formula; symmetry; system; method; remark; change in the work function from the clean surface's [eV]
Cu; Fm-3m, No. 225; platinum impurity atom on the (100) facet, Pt atom adsorbed at the step, Pt–Pt spacing 7.6 Å along it, steps running along [011] between 11.4 Å terraces on non-reconstructed vicinal (9 -1 1); DFT (PBEsol); converged only to about 0.04 eV; 0.13